Simulation summary

[HSE06] germanium, monovacancy complexed with sulfur on a lattice site (V_Ge–S_Ge), at the measured lattice, charge -1, spin 1/2, about Cs symmetry, nucleus: Ge with 4 Ge at 2.45 to 2.49 Å, 4.33 Å from the atom with the most spin, mean of 2 alike (remark: probably depends on the cell's size; sensitive to the k-mesh; the isotropic part lacks core polarization): principal HFCC A(⁷³Ge), smallest in magnitude = -6.96 MHz, ⁷³Ge hyperfine principal value A2 (ordered by magnitude) = -7.28 MHz, ⁷³Ge principal hyperfine coupling constant (largest in magnitude) = -13.7 MHz
[HSE06] α-quartz germanium oxide (space group P3_121), hydrogen interstitial complexed with fluorine on the oxygen site (H_i–F_O), charge +1, spin 1/2, about C1 symmetry, nucleus: Ge with 3 O at 1.76 to 1.94 Å, part of the defect and with the most spin (remark: this charge is never the stable one; the isotropic part lacks core polarization): principal HFCC A(⁷³Ge), smallest in magnitude = -846 MHz, ⁷³Ge hyperfine principal value A2 (ordered by magnitude) = -847 MHz, ⁷³Ge principal hyperfine coupling constant (largest in magnitude) = -897 MHz